Free holes in KAgSe (P4/nmm, No. 129) was studied in r2SCAN + SOC (remark: The undoped crystal's own electrons and holes change the coefficient by 10 μV/K or more up to 10¹⁸ per cm³ at 900 K, and the second set's often at heavier doping and lower temperature too. Those values hang on the gap, and on giving electrons and holes the same relaxation time. r2SCAN usually makes a gap too narrow. HSE06 gives these bands a gap of 1.34 eV), where its highest power factor over relaxation time (300 K) equals 9.9 ×10¹⁰ W/(m K² s), its highest power factor over relaxation time (600 K) equals 27 ×10¹⁰ W/(m K² s) and its highest power factor over relaxation time (900 K) equals 42 ×10¹⁰ W/(m K² s).